DFT results

Hf6ZrNbN8 (P3m1), C substituting for N (site 7 of 8), 12.5% C | WC | electronic DOS in a window of about ±0.4 eV centered on the Fermi energy: 0.260 states/eV per atom
Ru7B3 (P63mc, #186), Cd atom occupying a Ru lattice site (Cd_Ru) (site 1 of 3), 1 in 28 | hybrid DFT (HSE06) | electronic DOS in a window of about ±0.4 eV centered on the Fermi energy: 0.578 states/eV per atom